Q: What does PBEsol give for the (010) surface of TiAl5 (C2/m) (12.8 Å film)?
A: The E_surf is 1.00 J/m2.